Computed values

We ran MS-B86bl on a sheet of Mo2ReSe6 in Cm (1 layer) (remark: doubtful: it includes the strain energy of another functional's geometry) and found that its formation energy per atom is -0.4 eV/atom.
When the (010) surface of Cr5Fe3 in Cmmm (9.9 Å film) is calculated with r²SCAN+rVV10 (remark: doubtful), the workfunction is 5.0 eV.
When Hf4C3 in R-3m is calculated with DFT-r2SCAN, the unit-cell parameter a is 3.290 Å, the unit-cell edge length c is 31.86 Å, the ρ is 12.51 g/cm3, the average nearest-neighbor distance is 2.263 Å and the minimum distance between any two atoms is 2.236 Å.
When a (11-20)-oriented surface of AuTa4C2As in P-6m2 (8.1-Å-thick slab) is calculated with r²SCAN+SOC (remark: doubtful: it includes the strain energy of another functional's geometry), the surface formation energy is 2.5 J/m².